We ran r2SCAN on Ca4LaBi3O [P4/mmm] and found that its net magnetic moment μ is 0.00 μB/atom. We ran a fit to the RPA's screening (on r²SCAN's bands) on SrCaTa3NbSi8O28 [P1] and found that its range-separation parameter μ is 1.30 Å⁻¹. When ScMgRhSn [F-43m] is calculated with PBEsol, the G is 35 GPa and the Young modulus is 95 GPa. We ran r²SCAN+U on Cu3Ta4O12 [Im-3] (remark: the magnetic order is undecided) and found that its net magnetic moment μ is 0.05 μB/atom.